Computed values

* HfZrAg [I4mm], (110) surface, 4.5 Å film: PET-OMat-S (machine-learned potential) surface energy 1.53 J/m2
* ScZrRuIn [P4mm], (110) facet, 4.5 Å film: HSE (remark: doubtful: it includes the strain energy of another functional's geometry) surface energy 1.50 J/m2
* Pt3Sn4 [C2/m], (110) facet, 8.0 Å film: PET-OMat-S (machine-learned potential) surface energy 0.88 J/m2
* CoNi3 [P-6m2], (11-20) facet, 4.9 Å film: EAM (force field) surface energy 2.09 J/m2
* NaBC [P6_3/mmc], (11-20) facet, 8.4 Å film: r²SCAN surface energy 1.43 J/m2
* FrCdP [P4/nmm], (100) surface, 6.7 Å film: HSEsol+SOC (remark: doubtful: it includes the strain energy of another functional's geometry) surface energy 0.44 J/m2
* ZnTiO3 [P-1], (010) facet, 9.7 Å film: r²SCAN surface energy 0.65 J/m2
* Zr2GaC [R-3m], (11-20) facet, 8.2 Å film: PET-OMAD-S (machine-learned potential) surface energy 2.26 J/m2
* VZrCN [R-3m], (11-20) facet, 7.7 Å film: MACE-MPA-0 (machine-learned potential) surface energy 2.08 J/m2
* Zr2N [I41/amd], (001) surface, 11.9 Å film: r2SCAN+SOC surface energy 1.82 J/m2
* RuNi4Al5 [P4/mmm], (101) surface, 11.4 Å film: r2SCAN+rVV10 surface energy 2.83 J/m2
* Ta5Rh4Pd [P4/mmm], (101) facet, 5.6 Å film: HSE (remark: doubtful: it includes the strain energy of another functional's geometry) surface energy 2.74 J/m2
* InSnSb [P3m1], (11-20) surface, 8.6 Å film: rMS-RPBEl (remark: doubtful: it includes the strain energy of another functional's geometry) surface energy 0.35 J/m2
* NiCd3 [Pm-3m], (111) facet, 4.7 Å film: MACE-MPA-0 (machine-learned potential) surface energy 0.48 J/m2
* CaNiPN [P4/nmm], (100) facet, 5.4 Å film: LDA (remark: doubtful: it includes the strain energy of another functional's geometry) surface energy 1.53 J/m2
* B4P3As [P3m1], (11-20) facet, 4.8 Å film: HSE surface energy 1.75 J/m2